1. interstitial hydrogen in amorphous SnO₂: r²SCAN (remark: a learned potential made the glass; not checked against measurements; the RPA puts such levels lower in energy) sample-to-sample standard deviation of the transition level ε(+1/-1) between the lowest-energy sites of the respective charge states, with only the hydride counted at q = -1 0.06 eV
2. O-vacancy defect in an a-Ga-Zn-O film composition of Ga:Zn = 1:5 (atomic): HSE06 (relaxed in HSE06) (remark: a learned potential made the glass; not checked against measurements; the RPA puts such levels lower in energy) sample-to-sample standard deviation of the ε(+2/0) charge transition level, each charge state at its most stable site 0.18 eV